Computed values

* amorphous SiO2 with 4.1×10¹⁴ F atoms/cm², ligand transfer F* + SiCl(CH3)3 → Cl* + SiF(CH3)3, which hands Cl to a top Si atom (originally bonded to 3 O and 1 F), 1.45 nm² cell: HSE06-D3(BJ)//r2SCAN+rVV10 (remark: r2SCAN+rVV10 missed its lab check on barriers; one patch of a glass that a learned potential made; the surface is metastable, as it has a lower form) barrier height measured from the adsorbed state 1.84 eV, transition-state energy vs. reactants at infinite separation 1.35 eV, transition-state energy relative to the adsorbed products 1.41 eV, effective activation energy Ea,eff (largest uphill climb from any state to a later one, desorption included) 1.84 eV